Simulation summary

* TcC3O3Cl (I-43m): r²SCAN+rVV10 avg. Bader vol. (Tc) 13.8 Å^3, avg. Bader vol. (C) 10.1 Å^3, avg. Bader vol. (O) 19.1 Å^3, avg. Bader vol. (Cl) 25.4 Å^3